First-principles data

* SiO2 on Si0.75Ge0.25(001) strained to Si, Si dangling bond (backed by two Si and one Ge, a model of the Pb1 centre) near the interface, 1.0 Å into the Si0.75Ge0.25 from interface 1, total charge -1, reaction: Si-H → bare Si + H in a nearby bond: r2SCAN (remark: one path at one site in one model; the products have a lower arrangement; only H's modes are counted; the same calculation in HSE06 missed its lab check) zero-point correction to the forward barrier (with hydrogen) -0.114 eV, zero-point correction to the forward barrier (with deuterium) -0.081 eV, zero-point correction to the reverse barrier (with hydrogen) -0.064 eV, zero-point correction to the reverse barrier (with deuterium) -0.045 eV, zero-point correction to the reaction energy (with hydrogen) -0.050 eV, zero-point correction to the reaction energy (with deuterium) -0.036 eV
* an N dangling bond (backed by two Si) near the interface of nitrided SiO2 on Si(110), 0.3 Å into the amorphous SiO2 from interface 2, total charge 0, reaction: N-H + H′2 → N-H′ + HH′: r2SCAN (remark: one path at one site in one model; only H's modes are counted; the same calculation in HSE06 missed its lab check) zero-point correction to the forward barrier (with hydrogen) -0.072 eV, zero-point correction to the forward barrier (with deuterium) -0.051 eV, zero-point correction to the reverse barrier (with hydrogen) -0.071 eV, zero-point correction to the reverse barrier (with deuterium) -0.050 eV, zero-point correction to the reaction energy (with hydrogen) -0.001 eV, zero-point correction to the reaction energy (with deuterium) 0.000 eV
* Si dangling bond back-bonded to two Si and one O near the HfO2/Si(001) interface, 0.6 Å into the Si from interface 2, the lower (001) face of Si against HfO2, total charge -1, reaction: Si-H → H in one of that atom's back bonds: r2SCAN (remark: one path at one site in one model; a carrier stays in the bands, so the reacting atoms have another charge; only H's modes are counted; the same calculation in HSE06 missed its lab check) zero-point correction to the forward barrier (with hydrogen) -0.061 eV, zero-point correction to the forward barrier (with deuterium) -0.043 eV, zero-point correction to the reverse barrier (with hydrogen) -0.041 eV, zero-point correction to the reverse barrier (with deuterium) -0.029 eV, zero-point correction to the reaction energy (with hydrogen) -0.020 eV, zero-point correction to the reaction energy (with deuterium) -0.014 eV
* a Si dangling bond (backed by two Si and one O) near the interface of Al2O3 on Si(001), 0.6 Å into the Si from interface 1, the upper (001) face of Si against Al2O3, total charge -1, reaction: Si-H + H in a bond of the channel → bare Si + H2: r2SCAN (remark: one path at one site in one model; the bonds that change differ from those named; only H's modes are counted; the same calculation in HSE06 missed its lab check) zero-point correction to the forward barrier (with hydrogen) -0.153 eV, zero-point correction to the forward barrier (with deuterium) -0.108 eV, zero-point correction to the reverse barrier (with hydrogen) -0.070 eV, zero-point correction to the reverse barrier (with deuterium) -0.050 eV, zero-point correction to the reaction energy (with hydrogen) -0.082 eV, zero-point correction to the reaction energy (with deuterium) -0.058 eV
* germanium dangling bond back-bonded to three oxygen atoms near the interface of GeO2 with Ge(001), 3.7 Å into the amorphous GeO2 from interface 2, total charge 0, reaction: Ge-H + NH3 → Ge-NH2 + H2: r2SCAN (remark: one path at one site in one model; the bonds that change differ from those named; more than one step, with one saddle converged; the products have a lower arrangement; only H's modes are counted, with one too many at the saddle; not checked against measurements) zero-point correction to the forward barrier (with hydrogen) -0.086 eV, zero-point correction to the forward barrier (with deuterium) -0.061 eV, zero-point correction to the reverse barrier (with hydrogen) 0.102 eV, zero-point correction to the reverse barrier (with deuterium) 0.072 eV, zero-point correction to the reaction energy (with hydrogen) -0.188 eV, zero-point correction to the reaction energy (with deuterium) -0.133 eV
* near-interface indium dangling bond (backed by two arsenic atoms and one oxygen atom) in a stack of Al2O3 on indium-terminated InAs(001), 0.7 Å into the InAs from interface 2, the lower cation-terminated (001) face of InAs against Al2O3, total charge 0, reaction: In-H → bare In + H in a nearby bond: r2SCAN (remark: one path at one site in one model; the bonds that change differ from those named; may include a change elsewhere in the stack; only H's modes are counted, with one too many at the saddle; not checked against measurements) zero-point correction to the forward barrier (with hydrogen) -0.023 eV, zero-point correction to the forward barrier (with deuterium) -0.016 eV, zero-point correction to the reverse barrier (with hydrogen) -0.033 eV, zero-point correction to the reverse barrier (with deuterium) -0.023 eV, zero-point correction to the reaction energy (with hydrogen) 0.010 eV, zero-point correction to the reaction energy (with deuterium) 0.007 eV
* a regular Si-N bond near the interface of nitrided SiO2 on the polar faces of 4H-SiC, 0.3 Å into the amorphous SiO2 from interface 1, the Si face, (0001), of 4H-SiC against nitrided SiO2, total charge 0, reaction: Si-N + NH3 → Si-NH2 + H-N: r2SCAN (remark: one path at one site in one model; more than one step, with one saddle converged; only H's modes are counted, with one too many at the saddle; not checked against measurements) zero-point correction to the forward barrier (with hydrogen) -0.031 eV, zero-point correction to the forward barrier (with deuterium) -0.022 eV, zero-point correction to the reverse barrier (with hydrogen) 0.009 eV, zero-point correction to the reverse barrier (with deuterium) 0.007 eV, zero-point correction to the reaction energy (with hydrogen) -0.040 eV, zero-point correction to the reaction energy (with deuterium) -0.028 eV
* Si dangling bond back-bonded to two Si and one O near the HfSiO4/Si(001) interface, 0.6 Å into the Si from interface 2, the lower (001) face of Si against HfSiO4, total charge -1, reaction: Si-H + H in a bond of the channel → bare Si + H2: r2SCAN (remark: one path at one site in one model; the bonds that change differ from those named; only H's modes are counted, with one too many at the saddle; the same calculation in HSE06 missed its lab check) zero-point correction to the forward barrier (with hydrogen) -0.080 eV, zero-point correction to the forward barrier (with deuterium) -0.057 eV, zero-point correction to the reverse barrier (with hydrogen) -0.035 eV, zero-point correction to the reverse barrier (with deuterium) -0.024 eV, zero-point correction to the reaction energy (with hydrogen) -0.046 eV, zero-point correction to the reaction energy (with deuterium) -0.032 eV